Simulation summary

We ran EAM (force field) on WMo5 [P2/m, no. 10] and found that its atomic volume is 16 A^3/atom.
When CaSrTi2O6 [Amm2] is calculated with PBEsol, the electron effective mass is 0.62 m0.
We ran PBEsol on orthorhombic chromium monoboride (-0.8% biaxial strain in the (001) plane) and found that its longest Cr–neighbour distance in the first coordination sphere is 2.228 Å and its out-of-plane strain ε_⊥ for the (001) orientation is 0.458 %.
We ran PET-MAD-S 1.6+D3(BJ) (machine-learned potential) on Pb2HfTiO6 [Fm-3m, no. 225] (-2.25% biaxial strain in the (001) plane) and found that its atomic volume is 13 A^3/atom.
We ran PBE on Hg2Zn3S4Se [Imm2, no. 44] (+4.5% shear strain between [100] and [010]) and found that its calculated lowest direct bandgap is 0.346 eV.
When ordered Na0.8Li0.2F [I4/mmm, no. 139] (+2% biaxial strain in the (001) plane) is calculated with r²SCAN, the strain energy per atom is 3.484 meV/atom and the half-trace of the in-plane stress tensor (compression negative) is 2.317 GPa.
When CdGe2SiS5 [Cm, no. 8] is calculated with PET-OMat-S (machine-learned potential) (remark: without LO-TO splitting), the maximum zone-center phonon frequency (no LO-TO splitting) is 491 cm⁻¹.
We ran PBEsol on NaYBi6 [P4/mmm, no. 123] (-1% biaxial strain in the (001) plane) (remark: doubtful) and found that its strain energy per atom is 0.527 meV/atom.
When NbNiSi [F-43m, no. 216] is calculated with LAK (remark: without LO-TO splitting), the maximum zone-center phonon frequency (no LO-TO splitting) is 292 cm⁻¹.
We ran PBEsol on Cd2SnGeAs4 [Aem2] and found that its E − E(I-4 ordering) is 32.34 meV/atom.
When In2TaNbO8 [I-4m2] is calculated with LDA (remark: doubtful), the orientationally averaged effective hole mass (harmonic average) is 0.894 m0.
When CuAl5 [Pmmn, no. 59] is calculated with r²SCAN, the lattice parameter a is 2.836 Å, the lattice constant b is 13.78 Å, the unit-cell edge length c is 4.643 Å, the density ρ is 3.632 g/cm^3, the average nearest-neighbour interatomic distance is 2.683 Å and the shortest Cu–neighbor distance in the first coordination shell is 2.660 Å.
We ran PBE on MnNbP2 [P-3m1] and found that its net magnetic moment μ is 0.5 μ_B/atom.
We ran PBE on TaSi3C2Ge2 [P3m1, no. 156] (at 12 GPa) and found that its density of states N(E) averaged over approximately E_F ± 0.2 eV is 0.380 states/eV per atom.
We ran PBEsol on Zn3S2Se [P3m1, no. 156] (at 6 GPa) and found that its calculated bandgap energy is 1.8 eV.
We ran r²SCAN on spinel manganese chromite and found that its density ρ is 4.942 g/cm^3, its average nearest-neighbour interatomic distance is 2.003 Å, its lattice parameter a is 8.431 Å and its average distance from the Cr site to its 6 nearest neighbors is 2.000 Å. When it is measured, the density is 4.97 g/cm³ (spinel) and a = 8.437 Å (cubic spinel, 298 K).
We ran MS2 on Mg2Zn4S5Se [P3m1] and found that its calculated bandgap energy is 2.2 eV.
When W2MoReTe8 [Pm] (+0.8% biaxial strain in the (001) plane) is calculated with PBE, the density of states N(E) averaged over approximately E_F ± 0.4 eV is 0.395 states/eV per atom.
We ran vdW-DF-cx on zinc germanium nitride (ZnGeN2) [Ima2, no. 46] (at 20 GPa) and found that its density of states N(E) averaged over approximately E_F ± 0.2 eV is 0.071 states/eV per atom.
We ran HSE06@PBE on Mg6SeTe5 [Cmmm, no. 65] (+2.4% biaxial strain in the (001) plane) and found that its calculated lowest direct bandgap is 1.058 eV.
When FePtNi2 [P-3m1, no. 164] is calculated with EAM (force field), the lowest zone-centre optic mode frequency (negative when imaginary) is 72.65 cm⁻¹.
We ran PBEsol on Ga5P2As2Sb [Cm, no. 8] (-1.5% biaxial strain in the (001) plane) and found that its atomic volume is 22 A^3/atom.
We ran PBEsol on a nanosheet of TaMoSe3Te (+2% biaxial strain in its plane) and found that its calculated bandgap energy is 0.0 eV.
When CaPdCl6 [R-3, no. 148] is calculated with PBE, the atomic volume is 25 A^3/atom.